Computed values

orthorhombic YbPtGe(010) surface (Pnma, orthorhombic), 8.7 Å film by SCAN+rVV10 (remark: doubtful: it includes the strain energy of another functional's geometry) → E_surf 1.49 J m-2
orthorhombic Mg5La6Ag(100) surface (Cmmm, orthorhombic), 8.2 Å film by r2SCAN → E_surf 0.81 J m-2
L12 PtNi3 (Pm-3m), (111) surface, 8.3 Å film by HSE06 (remark: doubtful: it includes the strain energy of another functional's geometry) → E_surf 0.95 J m-2
tetragonal TaCo5Al4(110) surface (P4/mmm, tetragonal), 7.9 Å film by r2SCAN → E_surf 2.56 J m-2
YRh3P (I4mm), (100) surface, 5.9 Å film by SG4 (remark: doubtful: it includes the strain energy of another functional's geometry) → E_surf 1.98 J m-2
tetragonal HfZrTi2As2(100) surface (I4mm, tetragonal), 5.6 Å film by HSE06 (remark: doubtful: it includes the strain energy of another functional's geometry) → E_surf 2.07 J m-2
monoclinic Sc3In2Te6(010) surface (C2/m, monoclinic), 12.3 Å film by LDA (remark: doubtful: it includes the strain energy of another functional's geometry) → E_surf 0.76 J m-2
U2AsN2 (P-3m1), (11-20) surface, 3.8 Å film by r2SCAN → E_surf 1.29 J m-2
hexagonal Sc2CS(11-20) surface (P63/mmc, hexagonal), 3.4 Å film by HSE06 (remark: doubtful: it includes the strain energy of another functional's geometry) → E_surf 1.32 J m-2
tetragonal TiCoNiZn(100) surface (I-4m2, tetragonal), 7.7 Å film by HSE06 (remark: doubtful: it includes the strain energy of another functional's geometry) → E_surf 2.36 J m-2
tetragonal ScRhCoSi2(100) surface (I-4m2, tetragonal), 7.7 Å film by optPBE-vdW (remark: doubtful: it includes the strain energy of another functional's geometry) → E_surf 2.12 J m-2
RbKNaSb (F-43m), (110) surface, 14.4 Å film by PET-OMat-S (machine-learned potential) → E_surf 0.18 J m-2
trigonal HfTaCN(11-20) surface (P3m1, trigonal), 9.3 Å film by PET-MAD-S 1.6 (machine-learned potential) → E_surf 3.22 J m-2
tetragonal TaIr(100) surface (I41/amd, tetragonal), 9.7 Å film by r2SCAN+rVV10 → E_surf 3.56 J m-2
In5P2As3 (I-4m2), (100) surface, 6.4 Å film by LDA (remark: doubtful: it includes the strain energy of another functional's geometry) → E_surf 0.73 J m-2
monoclinic YAgSSe(100) surface (P21, monoclinic), 12.5 Å film by r2SCAN → E_surf 0.56 J m-2
hexagonal Zr6PdTe2(10-10) surface (P-62m, hexagonal), 6.7 Å film by HSE06 (remark: doubtful: it includes the strain energy of another functional's geometry) → E_surf 1.44 J m-2
InAlAsSb (Pmn21), (100) surface, 10.8 Å film by SG4 (remark: doubtful: it includes the strain energy of another functional's geometry) → E_surf 0.49 J m-2
orthorhombic Y2AgSe(001) surface (Cmcm, orthorhombic), 8.3 Å film by r2SCAN → E_surf 1.08 J m-2
imiterite Ag2HgS2(010) surface, 11.8 Å film by HSEsol (remark: doubtful: it includes the strain energy of another functional's geometry) → E_surf 0.48 J m-2
monoclinic MgSn5Te6(010) surface (C2/m, monoclinic), 6.6 Å film by r2SCAN → E_surf 0.44 J m-2
Ba2PdSn6 (P-3m1), (10-10) surface, 11.9 Å film by r2SCAN+SOC → E_surf 0.35 J m-2
trigonal YSc2S3(11-20) surface (P-3m1, trigonal), 7.4 Å film by HSE12s (remark: doubtful: it includes the strain energy of another functional's geometry) → E_surf 1.06 J m-2
tetragonal TaNi2Al5(100) surface (I4/mmm, tetragonal), 9.8 Å film by r2SCAN+rVV10 → E_surf 2.07 J m-2
monoclinic Y8RuCu2(110) surface (C2/m, monoclinic), 9.6 Å film by HSE06 (remark: doubtful: it includes the strain energy of another functional's geometry) → E_surf 1.10 J m-2
orthorhombic Pd4Cu5(001) surface (Immm, orthorhombic), 10.6 Å film by HISS (remark: doubtful: it includes the strain energy of another functional's geometry) → E_surf 1.53 J m-2
hexagonal CeAgPb(10-10) surface (P63mc, hexagonal), 8.4 Å film by r2SCAN (remark: doubtful: it includes the strain energy of another functional's geometry) → E_surf 1.11 J m-2
tetragonal LaRuCoB2(100) surface (I-4m2, tetragonal), 11.3 Å film by BLYP (remark: doubtful: it includes the strain energy of another functional's geometry) → E_surf 1.61 J m-2
cubic BaPdGe(001) surface (P213, cubic), 13.5 Å film by HSE06 (remark: doubtful: it includes the strain energy of another functional's geometry) → E_surf 0.87 J m-2
Mg7In2 (P-31m), (10-11) surface, 8.1 Å film by SevenNet-0 (machine-learned potential) → E_surf 0.52 J m-2
tetragonal CeCoGe3(100) surface (I4mm, tetragonal), 8.5 Å film by PET-OMat-S (machine-learned potential) → E_surf 0.96 J m-2
rhombohedral Mg3Ga(10-11) surface (R-3m, rhombohedral), 10.4 Å film by LDA (remark: doubtful: it includes the strain energy of another functional's geometry) → E_surf 0.71 J m-2